Computed values

gaseous BCl2(hfac) (name: dichloro(hexafluoroacetylacetonato)borane) was studied in ωB97X-D3(BJ), where its θ(O–B–O) equals 107 deg.